First-principles data

- F on O's site in amorphous InGaZnO4 (cooled at 270 K/ps), at an O site originally bonded to Ga at 1.90 Å, Ga at 2.04 Å, In at 2.12 Å, In at 2.30 Å: r2SCAN (remark: a learned potential made the glass; not checked against measurements; one site in one model; in a larger cell the conduction band may take its electrons) (+/-) charge transition level below the CBM -1.08 eV
- F-doped amorphous In-Zn-O (one F_O, In:Zn = 1:1), original local environment of the O site: 2 Zn at 1.95 and 2.08 Å, 2 In at 2.07 and 2.14 Å: DD-PBE0 (remark: a learned potential made the glass; not checked against measurements; one site in one model; the ion has left its site, so it's more like an interstitial near a neutral vacancy) (+/-) charge transition level below the CBM -1.09 eV
- O at an interstitial site in amorphous In-Ga-Zn oxide (In:Ga:Zn = 1:2:1 at. ratio), site forming a peroxide in charge state 0, one O bonded to Ga (1.87 Å) and Zn (2.22 Å), the other to Zn (1.96 Å) and In (2.15 Å): r2SCAN (remark: a learned potential made the glass; not checked against measurements, and a related check on crystals missed; the RPA puts such levels lower in energy; one site in one model) (0/2-) charge transition level below the CBM 0.83 eV
- oxygen vacancy (V_O) in amorphous indium gallium zinc oxide with In:Ga:Zn = 1:3:2, sample #6, 168 atoms: r2SCAN (remark: a learned potential made the glass; not checked against measurements; the RPA puts such levels lower in energy) E_CBM − ε(+2/0), each charge state in its own ground-state site -0.14 eV
- substitutional nitrogen impurity (N_O) in amorphous Ga₂O₃, site: O, original bonds: O–Ga 1.84 Å, O–Ga 1.84 Å, O–Ga 1.91 Å: r2SCAN (remark: a learned potential made the glass; not checked against measurements, and a related check on crystals missed; the RPA puts such levels lower in energy; one site in one model; may include the glass's own relaxation) (+/-) charge transition level below the CBM 1.72 eV
- oxygen vacancy in amorphous gallium–zinc oxide (Ga:Zn atomic ratio 1:2), sample #3, 156 atoms: HISS (remark: a learned potential made the glass; not checked against measurements) E_CBM − ε(+2/0), each charge state in its own ground-state site 0.61 eV
- N_O in amorphous In-Ga-Zn-O (In:Ga:Zn = 1:4:1), where the host O had bonds of 1.91 Å to Ga, 1.92 Å to Zn and 2.44 Å to In: HISS (remark: a learned potential made the glass; not checked against measurements, and a related check on crystals missed; a single hole may be bound too weakly; one site in one model) (+/0) charge transition level below the CBM 1.50 eV, (0/-) charge transition level below the CBM 1.38 eV, (+/0) charge transition level above the VBM 2.57 eV, (0/-) charge transition level above the VBM 2.69 eV
- N on O's site in amorphous In-Ga-Zn oxide (In:Ga:Zn = 2:3:1), mean over sites: r2SCAN (remark: a learned potential made the glass; not checked against measurements, and a related check on crystals missed; the RPA puts such levels lower in energy) (+/-) charge transition level below the CBM 0.84 eV